DFT results

Pb2SiGe3 [P3m1] by PET-OMat-S (machine-learned potential) -> Voigt–Reuss–Hill shear modulus 22.24 GPa, aggregate Young's modulus Y (VRH) 56.99 GPa, C$_{11}$ 73.95 GPa, C$_{12}$ 29.35 GPa, C$_{13}$ 24.83 GPa, C$_{33}$ 84.81 GPa
Pb2MgSe3 [P-3m1] by PET-OMAD-S (machine-learned potential) -> Voigt–Reuss–Hill shear modulus 27.25 GPa, aggregate Young's modulus Y (VRH) 69.24 GPa, C$_{11}$ 77.91 GPa, C$_{12}$ 29.05 GPa, C$_{13}$ 38.01 GPa, C$_{33}$ 89.82 GPa
NbRh2Al [P4/mmm] by PET-OMAD-S (machine-learned potential) -> Voigt–Reuss–Hill shear modulus 97.17 GPa, aggregate Young's modulus Y (VRH) 251.7 GPa, C$_{11}$ 338.1 GPa, C$_{12}$ 112.4 GPa, C$_{13}$ 158.8 GPa, C$_{33}$ 304.2 GPa
Al$_{2}$In$_{2}$AsSb$_{3}$ [R3m, No. 160] by PBEsol -> Voigt–Reuss–Hill shear modulus 24.44 GPa, aggregate Young's modulus Y (VRH) 63.04 GPa, C$_{11}$ 84.92 GPa, C$_{12}$ 33.74 GPa, C$_{13}$ 28.73 GPa, C$_{33}$ 97.56 GPa
GaYLaSi [Amm2, No. 38] by MACE-MPA-0 (machine-learned potential) -> Voigt–Reuss–Hill shear modulus 38.78 GPa, aggregate Young's modulus Y (VRH) 96.38 GPa, Poisson's ratio (Voigt–Reuss–Hill average) 0.243, longitudinal wave velocity of the polycrystalline aggregate 4.576 km/s, transverse sound velocity v$_{t}$ of the polycrystalline aggregate 2.668 km/s, θ$_{D}$^el 302.1 K
InHgCsBr$_{6}$ [P312, No. 149] by PBEsol -> Voigt–Reuss–Hill shear modulus 4.04 GPa, aggregate Young's modulus Y (VRH) 11.00 GPa, C$_{11}$ 23.59 GPa, C$_{12}$ 13.78 GPa, C$_{13}$ 9.58 GPa
Cu$_{3}$NiSc$_{4}$ [P4/mmm, No. 123] by PET-OMat-S (machine-learned potential) -> Voigt–Reuss–Hill shear modulus 35.74 GPa, aggregate Young's modulus Y (VRH) 94.85 GPa, C$_{11}$ 123.9 GPa, C$_{12}$ 74.64 GPa, C$_{13}$ 76.13 GPa, C$_{33}$ 119.9 GPa
GaTa$_{2}$C [R-3m, No. 166] by PET-MAD-S 1.6 (machine-learned potential) -> Voigt–Reuss–Hill shear modulus 64.71 GPa, aggregate Young's modulus Y (VRH) 172.3 GPa, energy difference ΔE with respect to the R3m phase 42.50 meV per atom, Poisson's ratio (Voigt–Reuss–Hill average) 0.331, longitudinal wave velocity of the polycrystalline aggregate 4.440 km/s, transverse sound velocity v$_{t}$ of the polycrystalline aggregate 2.232 km/s
BiBaNa [F-43m, No. 216] by PET-OMat-S (machine-learned potential) -> Voigt–Reuss–Hill shear modulus 7.83 GPa, aggregate Young's modulus Y (VRH) 20.72 GPa, C$_{11}$ 33.74 GPa, C$_{12}$ 12.52 GPa, C$_{44}$ 6.38 GPa, Poisson's ratio (Voigt–Reuss–Hill average) 0.324
half-Heusler PbAuSc by PBEsol -> Voigt–Reuss–Hill shear modulus 38.31 GPa, aggregate Young's modulus Y (VRH) 100.5 GPa, C$_{11}$ 126.1 GPa, C$_{12}$ 70.47 GPa, C$_{44}$ 47.49 GPa, Poisson's ratio (Voigt–Reuss–Hill average) 0.312
TiZrTe$_{4}$Br$_{4}$ [C2, No. 5] by rVV10 -> Voigt–Reuss–Hill shear modulus 12.17 GPa, aggregate Young's modulus Y (VRH) 31.11 GPa, Poisson's ratio (Voigt–Reuss–Hill average) 0.278
Sr2ZnO2ClBr [I4mm] by MACE-MPA-0 (machine-learned potential) -> Voigt–Reuss–Hill shear modulus 23.97 GPa, aggregate Young's modulus Y (VRH) 58.32 GPa, C$_{11}$ 100.4 GPa, C$_{12}$ 62.11 GPa, C$_{13}$ 15.53 GPa, C$_{33}$ 23.77 GPa
B$_{3}$Al$_{2}$P$_{4}$As [R3m, No. 160] by PET-MAD-S 1.6 (machine-learned potential) -> Voigt–Reuss–Hill shear modulus 72.97 GPa, aggregate Young's modulus Y (VRH) 178.7 GPa, C$_{11}$ 193.0 GPa, C$_{12}$ 30.06 GPa, C$_{13}$ 68.30 GPa, C$_{33}$ 286.8 GPa
CuMnF$_{6}$ [R-3, No. 148] by CHGNet 0.3.0 (machine-learned potential) (remark: not the ground state) -> Voigt–Reuss–Hill shear modulus 25.59 GPa, aggregate Young's modulus Y (VRH) 61.61 GPa, C$_{11}$ 59.05 GPa, C$_{12}$ 2.76 GPa, C$_{13}$ 34.56 GPa, C$_{33}$ 86.51 GPa
AgSbAs$_{2}$ [I-42d, No. 122] by MACE-MPA-0 (machine-learned potential) -> Voigt–Reuss–Hill shear modulus 11.03 GPa, aggregate Young's modulus Y (VRH) 30.92 GPa, C$_{11}$ 62.77 GPa, C$_{12}$ 49.88 GPa, C$_{13}$ 46.17 GPa, C$_{33}$ 63.65 GPa
Ag3NbSeTe3 [R3m] by PBEsol -> Voigt–Reuss–Hill shear modulus 19.39 GPa, aggregate Young's modulus Y (VRH) 52.09 GPa, C$_{11}$ 70.73 GPa, C$_{12}$ 30.64 GPa, C$_{13}$ 44.45 GPa, C$_{33}$ 163.0 GPa